According to r2SCAN, V3Cr2Ni (P4/mmm, #123) has a plasma energy ħω_p of 3.82 eV, a root mean square (RMS) electron velocity on the Fermi surface of 3.19 ×10⁵ m/s, a resistivity–mean free path product (ρλ) of 12.0 ×10⁻¹⁶ Ω m², an ωp,min of 3.26 eV, an ωp,max of 4.07 eV and a ρ0λ along the best axis of 10.4 ×10⁻¹⁶ Ω m².